Calculated properties

Task: estimate the LDA result for ZrTiS2Se2 (Pm, No. 6).
Answer: density of states within about 0.4 eV of the Fermi energy 0.189 states/eV per atom

Q: What does PBEsol give for the neutral Ba_i defect in NaLiBa6N2 (P-6m2, No. 187) (30-atom supercell)?
A: The density of states within about 0.4 eV of the Fermi energy is 0.853 states/eV per atom.

Task: estimate the SCAN result for NbW3S8 (Pmm2, No. 25).
Answer: density of states within about 0.4 eV of the Fermi energy 0.214 states/eV per atom

Q: What does PBEsol give for the neutral F_i defect in germanium (I41/amd, No. 141) ((001)-oriented, in-plane biaxial strain of +1%, supercell size 32 atoms) (remark: doubtful)?
A: The density of states within about 0.4 eV of the Fermi energy is 0.113 states/eV per atom.

Task: estimate the LDA result for Nb2W2S3Se5 (P3m1, No. 156).
Answer: density of states within about 0.4 eV of the Fermi energy 0.372 states/eV per atom

Task: estimate the LDA result for TiMo2TaS8 (Pmm2).
Answer: density of states within about 0.4 eV of the Fermi energy 0.507 states/eV per atom

Q: What does vdW-DF-C09 give for WVSe2Te2 (P-6m2, No. 187)?
A: The density of states within about 0.4 eV of the Fermi energy is 0.308 states/eV per atom, the degree of spin polarisation around EF is -26.94 % and the largest atomic spin magnetic moment is 1.081 μB.

Task: estimate the PBE result for the neutral Be_Cr defect in C14 Be2Cr (36-atom supercell) (remark: doubtful).
Answer: density of states within about 0.4 eV of the Fermi energy 0.408 states/eV per atom